DFT results

crystal  symmetry  case  functional  remark  surface energy γ [J/m²]
Pb3Lu2O6  R-3c  (10-10) surface  DFT (r2SCAN)  -  0.4
Al4Si3O12 (011)  Pnma, #62  -  DFT (r2SCAN)  -  1.2
Ca2BeSi3 (11-21)  P6/mmm, #191  -  DFT (r2SCAN)  -  1.1
YZn2Ga (131)  Cmcm, #63  -  DFT (r2SCAN)  -  1.2
Ag2Au3  P4/m  (121) surface  DFT (r2SCAN)  -  0.9
CdZnGe2P4 (121)  I-4, #82  -  DFT (r2SCAN)  -  0.8
AgZn3AuO5 (100)  Cm, #8  -  DFT (r2SCAN)  may be polar  0.9
PtZn4 (231)  I4/m, #87  -  DFT (r2SCAN)  -  1.1
Ga2Ti2O7 (110)  I4/m, #87  -  DFT (r2SCAN)  -  0.9
dysprosium orthogallate (DyGaO3)  R3m, #160  (01-18) slab  DFT (r2SCAN)  may be polar  1.3
elpasolite K2NaAlH6 (100)  -  -  r2SCAN+rVV10  -  0.5
W2Se3S  P-6m2  (10-16) surface  r2SCAN+rVV10  may be polar  1.2
CuAu-ordered In0.5Ga0.5P (112)  -  -  DFT (r2SCAN)  -  0.8
Sc3GeTe2 (130)  Immm, #71  -  r2SCAN+rVV10  -  0.8
L12 scandium trialuminide (110)  -  -  DFT (r2SCAN)  -  1.6
ordered Rb2Te1.5S1.5 (11-2)  P1, #1  -  r2SCAN+rVV10  -  0.3